When Ti₂MoIn [Fm-3m] is calculated with r2SCAN, the mean atomic volume is 17 A^3/atom. When CaBe2Ge2-type SrPt₂As₂ is calculated with PBE, the mean atomic volume is 20 A^3/atom.